First-principles data

Crystal, Space group, System, Method, Remark, Result
antiparallel bilayer of MoSe2 sliding from AbA BaB to AbA CbC stacking, -, "anion positions in capital letters, lowest atomic plane first", LDA, not checked against measurements; the LDA lacks long-range dispersion, interlayer adhesion energy in AbA BaB stacking 13.76 meV/Å²
adsorbate-free W (110) facet, -, "Mo atom (bonded to 6 F) of intact adsorbed MoF6, surface coverage 0.88 nm⁻²", RPBE ΔSCF on r2SCAN+rVV10 geometries, "its lab check passed, but had no case like this; partly dissociated, with a bond stretched by over 18%; its calibration, in a metal, may not carry over; at best metastable, as a reacted form is lower; about the mean of a spin-split line; less sure for a transition metal in a compound", BE(Mo 3d5/2) relative to the Fermi edge with single-line experimental calibration 229.65 eV
low-density a-InGaZnO₄ (ρ = 4.75 g/cm³), -, "O atom (bonded to 2 In and 1 Ga; to 2 In and 1 Zn without the defect; 2.08 Å from the defect) at an O vacancy (charge +2; the missing O was bonded to 2 In and 1 Ga; nearest metals In at 2.2 Å, Ga at 2.3 Å, Zn at 2.8 Å and In at 3.3 Å)", r²SCAN, such values missed their lab check; a learned potential made the glass; includes a lasting rearrangement of the glass, C_Q(¹⁷O) 5.12 MHz; EFG tensor asymmetry 0.50
α-Ti, -, substitutional Be atom, r²SCAN, the same calculation in PBEsol missed its lab check, "trace of the relaxation volume tensor -8.3 Å^3; dE_f/dε for biaxial strain in the (001) plane, tension positive 75 meV/%; formation energy change per unit tensile strain under [100] uniaxial stress 23 meV/%"
insertion SiH₃N(CH₃)₂(g) + SiF₂(g) → CH₃N(CH₃)SiH₂SiHF₂(g), -, -, ωB97M-V//ωB97X-D3(BJ), this method missed its lab check on activation energies, enthalpic barrier at 298 K from infinitely separated reactants along the singlet reaction path 76.0 kJ/mol
"3rd TS of Si-O scission in SiO₂ wet etching (etchant H₂SO₄, water solvent, cluster model Si(OH)₂F-OSiH₃)", -, "3 further explicit waters, etchant at 1 mol/L, its parts already together, associative path; at this point: Si-O breaks", B3LYP-D4/C-PCM, -, length of the Si–O bond to the leaving group 2.221 Å; absolute value of the imaginary frequency 119 cm-1
amorphous Ga₂O₃, -, "Ga atom (bonded to 4 O; 3.22 Å from the defect) at interstitial H (charge -1; as H on metal; nearest metals Ga at 1.5 Å, Ga at 3.0 Å, Ga at 3.1 Å, Ga at 3.1 Å and Ga at 3.2 Å)", HSE06 on r2SCAN geometries, such values missed their lab check; a learned potential made the glass; usually not the lowest form at this charge, gallium-71 quadrupolar coupling C_Q 29.7 MHz
Σ3 (110) twist grain boundary in rock-salt HfN, -, -, RPBE, not checked against measurements, work of separation 2.64 J m-2
bare (0001) face of ruthenium, -, "trimethylaluminium adsorbed, surface cell area 1.01 nm², p = 10 Pa", transition-state theory on rev-vdW-DF2//r2SCAN+rVV10, this method missed its lab check on desorption, "log10(θ) at adsorption-desorption equilibrium for the intact molecule, 250 °C, reactions ignored 0.0"
gaseous La(iPr-fmd), -, "name: (N,N'-diisopropylformamidinato)lanthanum", r2SCAN-D4//ωB97X-D3(BJ), not checked against measurements, vertical detachment energy (VDE) of the anion 0.50 eV
the gas-phase dissociation SbO2Cl⁺ → SbO2⁺ + Cl, -, -, ωB97M-V//ωB97X-D3(BJ), "not checked against measurements; unsure, as CCSD(T) disagrees; a ground state's spin is unsure", 0 K dissociation energy 1.57 eV
AlB2-type YB2, P6/mmm, r2SCAN structure, GGA-PBEsol, -, ballistic conductance per unit area across the (0001) plane 0.550 ×10¹⁵ S/m²; ballistic conductance per unit area across the (10-10) plane 0.695 ×10¹⁵ S/m²; ballistic conductance per unit area across the (11-20) plane 0.694 ×10¹⁵ S/m²; ballistic conductance per unit area across the (10-11) plane 0.665 ×10¹⁵ S/m²